First-principles data

Formula & Symmetry & System & Functional & Remark & Result \\
\hline
CaLa2SnO6 & R-3 & - & HSE06 & - & theoretical band gap Eg 5.45 eV \\
half-Heusler ZrCoBi & - & -1.5% uniaxial strain along [001] & r2SCAN0 & - & theoretical direct gap Eg,dir 3.313 eV \\
MnCo & R-3m & +2% uniaxial strain along [11-20], other dimensions held & MACE-MPA-0 (machine-learned potential) & - & energy difference ΔE with respect to the unstrained lattice 3.705 meV per atom; uniaxial stress (tension positive) 5.202 GPa \\
ordered YSc0.5Al0.5N2 & P2/m & - & GGA-PBE & - & theoretical band gap Eg 0.27 eV \\
InGaS2 & P-6m2 & - & PBE+D3(BJ) & - & bulk modulus B 32 GPa \\
WNbS3Se & P3m1 & - & GFN1-xTB (tight binding) & - & minimum optical phonon frequency ω_min at the Γ point (imaginary modes negative) 15.53 cm^-1 \\
MnFe2Co2Ni7 & Amm2 & -3.6% biaxial strain in the (001) plane & GGA-PBEsol & - & cell length a 3.412 angstrom; cell length b 4.726 angstrom; cell length c 15.10 angstrom; crystallographic density Dx 9.483 g cm⁻³; nearest-neighbor distance averaged over all atoms 2.359 angstrom; minimum first-shell distance around Fe 2.363 angstrom \\
CuAu-ordered GaP0.5As0.5 & - & +1% uniaxial strain along [001] & GGA-PBEsol & without LO-TO splitting & highest phonon wavenumber at q = 0 (without LO–TO splitting) 342 cm^-1 \\
Hg3Se2Te & P-3m1 & - & GGA-PBE & - & average volume per atom 25.9 A^3/atom \\
Ti2N2ClBr & Pmm2 & - & PET-OMat-S+D3(BJ) (machine-learned potential) & - & bulk modulus B 47 GPa \\
Hf3Si3N8 & Imm2 & - & r²SCAN & - & electron effective mass 0.50 m0 \\
MnFeCo2Ni4 & C2/m & - & GGA-PBEsol & - & net spin moment 1.31 μB/atom \\
Nb4CN3 & Pm & -1% biaxial strain in the (100) plane & LDA & - & DOS within ~0.2 eV of EF 0.458 states/eV per atom \\
TaN & P-62m & -0.75% biaxial strain in the (10-10) plane & PET-OMat-S (machine-learned potential) & - & energy difference ΔE with respect to the unstrained lattice 2.478 meV per atom; average of the two in-plane principal stresses (tension taken as positive) -4.635 GPa \\
InGa3N2As2 & Pm & - & SevenNet-l3i5 (machine-learned potential) & without LO-TO splitting & highest phonon wavenumber at q = 0 (without LO–TO splitting) 400 cm^-1 \\
Bi2FeAlO6 & Pmm2 & -1% biaxial strain in the (001) plane & rev-vdW-DF2 & not the ground state; doubtful & harmonic average of the effective mass of holes over crystal directions 7.241 m0 \\